ωB97M-V//PBE0-D3(BJ) gives the gas-phase reaction Cu(nacnac)(PH3) → Cu(nacnac) + PH3 (nacnac: N,N'-dimethyl-2,4-pentanediiminato) (remark: this method missed its lab check) a bond dissociation energy at 298 K (as an enthalpy) of 101.0 kJ/mol, a ΔG_rxn at 298 K and 1 bar of 63 kJ/mol, a ΔG_rxn at 500 K and 1 bar of 35 kJ/mol and a ΔG_rxn at 700 K and 1 bar of 7 kJ/mol.

r2SCAN ΔSCF on r2SCAN+rVV10 geometries gives a C atom (bonded to 3 H and C) of intact adsorbed Si(nPr)Cl3 on bare, unpassivated (100) TiN (coverage = 0.86/nm2) (remark: not checked against measurements; at best metastable, as a reacted form is lower; a bond of the surface opens) an initial-state part of the C 1s shift (relative to C bonded to 3 H and C in gaseous Si(nPr)Cl3, after adding the adsorbate-free surface's work function) of -0.50 eV.

LAK + Landauer transport gives Ti at the (10-12)[1-210] symmetric tilt grain boundary in hcp Ru (substituted for Ru, areal solute concentration 5.84 atoms/nm²) (remark: the same calculation in r2SCAN missed its lab check on pure metals' clean boundaries; may not be converged) a segregation-induced change in GB specific resistance of 0.125 fΩ m², a RA product of 0.675 fΩ m², a mean electron reflection probability of 54.1 % and a Landauer conductance per unit cross-sectional area of 0.8017 ×10¹⁵ S/m².

ωB97M-V//ωB97X-D3(BJ) predicts that the gas-phase dissociative electron attachment e⁻ + Ir(PMe3) → Ir⁻ + PMe3 (remark: not checked against measurements) has a 0 K thermochemical threshold energy of 1.15 eV.

scalar-relativistic ωB97M-V gives the nitrogen–zinc neutral-atom pair in isolation (lowest state found, impact parameter b = 0, vs. E_cm) (remark: not checked against measurements) a minimum approach distance at an energy of 1 eV of 1.611 Å, a minimum approach distance at an energy of 3 eV of 1.429 Å, a minimum approach distance at an energy of 10 eV of 1.217 Å, a minimum approach distance at an energy of 30 eV of 0.999 Å, a minimum approach distance at an energy of 100 eV of 0.749 Å and a minimum approach distance at an energy of 300 eV of 0.552 Å.

r2SCAN + Boltzmann transport gives D513 Cu2Al3(11-20) with one adsorbed F atom per cell (142 Å² surface cell) (remark: this method missed its lab check on pure metals; a wider cell would probably scatter more) a complement of the specularity parameter, 1 - p (0 for specular scattering) of 0.428, a one surface's contribution to (ρ − ρ_0)d in a thick film, averaged over all current directions of 12.15 μΩ cm nm, a (ρ − ρ_bulk)·d per surface of a thick film, current parallel to [0001] of 15.92 μΩ cm nm, a (ρ − ρ_bulk)·d per surface of a thick film, current parallel to [1-100] of 8.33 μΩ cm nm, a cross section for diffuse scattering per defect of 17.2 Å² and a defect contribution to resistivity times film thickness, relative to the clean surface and normalized to 1 defect/nm² of 4.90 μΩ cm nm.

r2SCAN-D4//ωB97X-D3(BJ) gives the gas-phase ion-pair formation e⁻ + SiOF(OH) → SiF(OH)⁺ + O⁻ + e⁻ (remark: not checked against measurements) a 0 K thermochemical threshold energy of 13.73 eV.

RPBE predicts that Cl occupying Al sites at the coincidence-lattice interface of RuAl(110) against N-terminated TiN(111) (interfacial solute density of one atom per 1.64 nm², 13:21 surface cells in coincidence at 11.3°, TiN side strained by 1.7% and -1.2%) (remark: not checked against measurements; an idealized interface, with no sites tried inside the TiN) has a min E_seg vs. substitutional solute in bulk RuAl (E_seg < 0: segregation favored) of -1.30 eV.

ωB97M-V/SMD//B3LYP-D4 with no outer waters predicts that aqueous C2H5NO2 (singlet, protonated at O on N and amide N; ligand, in any protonation state: acetohydroxamate) has a HOMO energy of -9.437 eV, an energy of the lowest unoccupied molecular orbital (which may be diffuse) of 1.103 eV, an implicit solvation energy of -39.8 kJ/mol and a dipole moment μ of 4.94 D.

r2SCAN gives an O atom (bonded to 3 In at 2.06 to 2.13 Å) in amorphous InGaZnO4 (cooled at 3 K/ps) (defect-free, quenched sample 4) (remark: such values missed their lab check; a learned potential made the glass) a ¹⁷O quadrupole coupling constant (C_Q) of 3.91 MHz and an EFG asymmetry parameter η of 0.47.

rev-vdW-DF2 gives the In_Al defect 4.1 Å beneath the Al/Co-terminated (110) surface of CoAl (remark: this method missed its lab check on pure metals) a substitution energy E_sub with InH3 gas minus 3/2 H2 as the In reservoir and solid Al as the Al reservoir of 0.06 eV.

r2SCAN+rVV10//rev-vdW-DF2 predicts that the reaction NbF5(g) + 13/2 Si2H6(g) → NbSi2(s) + 5/4 SiF4(g) + 39/4 SiH4(g) (remark: this method missed its lab check, putting depositions too far uphill) has a reaction energy without zero-point or thermal corrections of -4.78 eV, a reaction free energy at 200 °C with each gas at 1 bar of -6.15 eV, a reaction free energy at 300 °C with each gas at 1 bar of -6.41 eV and a reaction free energy at 400 °C with each gas at 1 bar of -6.64 eV.